DFT results

Ni9 Sb2 Zn1 (space group P4/mmm, No. 123)
functional: vdW-DF2
net magnetization: 0.0 μB per atom